Compound & Symmetry & System & Method & Remark & Result \\
\hline
In$_3$Al$_3$N$_4$P$_2$ & P3m1, #156 & at 3 GPa & vdW-DF-cx & - & electronic DOS in a window of about ±0.4 eV centered on the Fermi energy 0.086 states/eV per atom \\
monoclinic Ni$_4$B$_3$ & - & -3% biaxial strain in the (100) plane & PBE & - & electronic DOS in a window of about ±0.4 eV centered on the Fermi energy 0.445 states/eV per atom; strain energy E$_s$ 18.47 meV atom⁻¹; mean in-plane normal stress in the tension-positive convention -12.31 GPa \\
Hf$_4$Zr$_2$NbN$_7$ & C2/m, #12 & +3% uniaxial strain along [001] & WC & - & electronic DOS in a window of about ±0.4 eV centered on the Fermi energy 0.337 states/eV per atom \\
cubic Mn3Ga & Fm-3m & no spin & LDA & - & electronic DOS in a window of about ±0.4 eV centered on the Fermi energy 1.651 states/eV per atom \\
HfWTi$_2$O$_8$ & Pm, #6 & -1.5% uniaxial strain along [100] & r2SCAN & - & electronic DOS in a window of about ±0.4 eV centered on the Fermi energy 0.471 states/eV per atom; strain energy E$_s$ 1.167 meV atom⁻¹; longitudinal stress in uniaxial tension (+) or compression (−) -2.021 GPa \\
MnFe2Co4Ni5 & Pmmm & at 4 GPa & AM05 & - & electronic DOS in a window of about ±0.4 eV centered on the Fermi energy 1.073 states/eV per atom; spin polarization around the Fermi energy -14.24 %; largest on-site spin moment 2.656 μ_B \\
TaSi5C4Ge2 & P3m1 & - & PBEsol & - & electronic DOS in a window of about ±0.4 eV centered on the Fermi energy 0.291 states/eV per atom \\
La5Si3 & I4/mcm & - & AM05 & - & electronic DOS in a window of about ±0.4 eV centered on the Fermi energy 0.937 states/eV per atom \\
W$_3$SnSe$_8$ & Pmm2, #25 & - & GFN1-xTB (tight binding) & - & electronic DOS in a window of about ±0.4 eV centered on the Fermi energy 0.232 states/eV per atom \\
Ta$_2$Mo$_2$Ge$_3$Si$_5$ & Amm2, #38 & - & PBE & - & electronic DOS in a window of about ±0.4 eV centered on the Fermi energy 0.290 states/eV per atom \\
Hf3CN2 & C2/m & C2/m order with 50% unlike pairs & rSCAN & - & electronic DOS in a window of about ±0.4 eV centered on the Fermi energy 0.243 states/eV per atom \\
MnP-type PtSi & - & - & LDA & - & electronic DOS in a window of about ±0.4 eV centered on the Fermi energy 0.254 states/eV per atom \\
In$_6$AlN$_3$Sb$_4$ & Cm, #8 & at 0.5 GPa & PBEsol & - & electronic DOS in a window of about ±0.4 eV centered on the Fermi energy 0.251 states/eV per atom \\
AuVO2 & R-3m & spins alternating (0001) planes & LDA & - & electronic DOS in a window of about ±0.4 eV centered on the Fermi energy 0.521 states/eV per atom; largest on-site spin moment 0.902 μ_B \\
HfTiV$_4$H$_8$ & I$\bar{4}$, #82 & at 8 GPa & PBE & - & electronic DOS in a window of about ±0.4 eV centered on the Fermi energy 0.497 states/eV per atom \\
Hf$_2$Zr$_4$C$_3$N$_3$ & Cm, #8 & on the lattice of Hf2Ti4C3N3 & PBEsol & - & electronic DOS in a window of about ±0.4 eV centered on the Fermi energy 0.226 states/eV per atom \\
Ti3NiSi8 & Cmmm & - & PBE & - & electronic DOS in a window of about ±0.4 eV centered on the Fermi energy 0.463 states/eV per atom \\
Al$_3$B$_5$N$_4$P$_4$ & Cm, #8 & - & optB88-vdW & doubtful: the average over energy may be far from the value at the Fermi level itself, and can even change the other way & electronic DOS in a window of about ±0.4 eV centered on the Fermi energy 0.136 states/eV per atom \\
RuCo2NiSi8 & R3m & -3% uniaxial strain along [1-100], other dimensions held & PBE & - & electronic DOS in a window of about ±0.4 eV centered on the Fermi energy 0.309 states/eV per atom; strain energy E$_s$ 10.11 meV atom⁻¹; longitudinal stress in uniaxial tension (+) or compression (−) -8.025 GPa \\
Sr$_2$Cu$_3$InO$_7$ & Pmmm, #47 & +2% uniaxial strain along [001], other dimensions held & PBEsol & - & electronic DOS in a window of about ±0.4 eV centered on the Fermi energy 0.288 states/eV per atom \\
Ti$_3$ReTe$_8$ & P$\bar{6}$m2, #187 & at 0.5 GPa & WC & - & electronic DOS in a window of about ±0.4 eV centered on the Fermi energy 0.625 states/eV per atom \\
La$_3$Ga$_2$Al$_2$Cl & Cm, #8 & +1.6% uniaxial strain along [010], other dimensions held & PBEsol & - & electronic DOS in a window of about ±0.4 eV centered on the Fermi energy 0.437 states/eV per atom; strain energy E$_s$ 2.136 meV atom⁻¹; longitudinal stress in uniaxial tension (+) or compression (−) 1.938 GPa \\
Co3Ni2Si10 & C2/m & - & PBE & - & electronic DOS in a window of about ±0.4 eV centered on the Fermi energy 0.213 states/eV per atom \\
WTaSe$_4$ & P$\bar{3}$m1, #164 & on the lattice of WTaS4 & LDA & - & electronic DOS in a window of about ±0.4 eV centered on the Fermi energy 0.366 states/eV per atom \\
LiC12 & P6/mmm & +1.2% uniaxial strain along [1-100] & GFN1-xTB (tight binding) & - & electronic DOS in a window of about ±0.4 eV centered on the Fermi energy 0.112 states/eV per atom; strain energy E$_s$ 3.535 meV atom⁻¹; longitudinal stress in uniaxial tension (+) or compression (−) 10.99 GPa \\
PdNi$_6$CuIn$_4$ & Pmm2, #25 & - & r2SCAN & - & electronic DOS in a window of about ±0.4 eV centered on the Fermi energy 0.649 states/eV per atom \\
NbW$_2$MoSe$_8$ & P3m1, #156 & - & r2SCAN+rVV10 & - & electronic DOS in a window of about ±0.4 eV centered on the Fermi energy 0.204 states/eV per atom \\
HfV3S4O4 & Cmmm & on the lattice of HfW3S4O4 & PBE & - & electronic DOS in a window of about ±0.4 eV centered on the Fermi energy 0.533 states/eV per atom; spin polarization around the Fermi energy 74.79 % \\
Ir2NiCuAl8 & C222 & - & PBEsol & - & electronic DOS in a window of about ±0.4 eV centered on the Fermi energy 0.426 states/eV per atom \\
Mo5B6 & Cmmm & +3% biaxial strain in the (010) plane & LDA & - & electronic DOS in a window of about ±0.4 eV centered on the Fermi energy 0.447 states/eV per atom \\
LiNbSO & Pmm2, #25 & - & PBEsol & - & electronic DOS in a window of about ±0.4 eV centered on the Fermi energy 0.354 states/eV per atom \\
Ti$_2$V$_3$MoN$_6$ & P3m1, #156 & at 10 GPa & PBEsol & - & electronic DOS in a window of about ±0.4 eV centered on the Fermi energy 0.655 states/eV per atom \\